Calculated properties

Within r2SCAN+SOC, a (311) slab of In2Rh (Fm-3m) (film thickness 11.4 Å) is found to have a surface energy of 1.3 J m-2.
The (11-20) surface of Pb4SSe2Te (R3m) (8.7 Å film) was studied in PET-OMat-S (machine-learned potential), where its surface energy equals 0.2 J m-2.